According to scalar-relativistic MP2, an isolated pair of neutral He and Ti atoms (lowest electronic state found, relative to the separate atoms) (remark: not checked against measurements) has an interaction energy (0.05 Å apart) of 8932.8 eV, an interaction energy (0.07 Å apart) of 5683.9 eV, an interaction energy (0.1 Å apart) of 3380.9 eV, an interaction energy (0.125 Å apart) of 2392.5 eV, an interaction energy (0.15 Å apart) of 1783.7 eV and an interaction energy (0.2 Å apart) of 1093.3 eV.